DFT results

amorphous HfO2 with 6.7×10¹⁴ OH/cm², reaction [C6H6N]* + HfCp(OMe)3 → OMe* + [C6H6N]Hf(C5H5)(OMe)2 (HfCp(OMe)3 = (cyclopentadienyl)trimethoxohafnium) at a full inhibitor layer of aniline (bound by aniline + OH* → C6H6N* + H2O; 4.2 per nm²), less one molecule per cell,, lateral cell area: 1.19 nm² by r2SCAN+rVV10 (remark: not checked against measurements; from a constrained structure, not a true saddle; one patch of a glass that a learned potential made; the products lie above the transition state) → ΔE‡ relative to the separated reactants -0.13 eV
TiN (100), bare, reaction ZnEt2 → ZnEt* + Et* (ZnEt2 = diethylzinc) at a full inhibitor layer of aniline (bound by aniline → C6H6N* + ½ H2; 4.5 per nm²), lateral cell area: 1.78 nm² by r2SCAN+rVV10 (remark: not checked against measurements) → ΔE‡ relative to the separated reactants 1.24 eV, energy barrier with respect to the adsorbed state 1.75 eV, change in transition-state energy on inhibition, inhibited minus uninhibited, most favourable site on each surface 1.17 eV, ΔE, separated reactants → adsorbed products 1.16 eV